DFT results

the initially clean SrO-terminated tetragonal SrTiO3(001) slab with 7.4 HF per square nanometre adsorbed (cell area 1.21 nm²) was studied in r2SCAN+rVV10 (remark: a rebuilt layer, which a real surface needn't reach; from a provisional projection), where its ⟨ICOHP⟩ of intact Sr–O back bonds, before modification, surface Sr sites taking up 2 added F equals -0.63 eV and its final-state average ICOHP of the unbroken back bonds to O of surface Sr atoms having 2 added F neighbors equals -0.54 eV.

a rearranged configuration of clean monoclinic ZrO2(001) after HBr adsorption at 11.2 molecules/nm² (cell area 1.07 nm²) was studied in r2SCAN+rVV10 (remark: a rebuilt layer, which a real surface needn't reach; from a provisional projection), where its ⟨ICOHP⟩ of intact Zr–O back bonds, before modification, surface Zr sites taking up 1 added Br equals -4.84 eV and its final-state average ICOHP of the unbroken back bonds to O of surface Zr atoms having 1 added Br neighbors equals -4.29 eV.

Within r2SCAN+rVV10, the initially bare hexagonal La2O3(0001) surface with 2 Br in place of each of 3.3 O per nm² (cell area 1.20 nm²) (remark: a rebuilt layer, which a real surface needn't reach; from a provisional projection) is found to have a ⟨ICOHP⟩ of intact La–O back bonds, before modification, surface La sites taking up 3 added Br of -2.80 eV and a final-state average ICOHP of the unbroken back bonds to O of surface La atoms having 3 added Br neighbors of -4.32 eV.

initially bare amorphous Al2O3, after adsorbing 2.7 HBr per nm² (1.11 nm² cell) was studied in r2SCAN+rVV10 (remark: a rebuilt layer, which a real surface needn't reach; from a provisional projection; one patch of a glass that a learned potential made), where its ⟨ICOHP⟩ of intact Al–O back bonds, before modification, surface Al sites taking up 1 added Br equals -6.51 eV and its final-state average ICOHP of the unbroken back bonds to O of surface Al atoms having 1 added Br neighbors equals -5.28 eV.